First-principles data

| compound | symmetry | system | theory | result |
|---|---|---|---|---|
| tetragonal Sn2AlMgSr | I-4m2 | Bi_Sn, 1 in 10 | DFT (PBEsol) | substitution energy 0.1 eV |
| tetragonal NiCeB4 | I4/mmm | Va_Ni⁰, 24-atom cell | r2SCAN+rVV10 | density of states within about 0.4 eV of the Fermi level 0.744 states/eV per atom |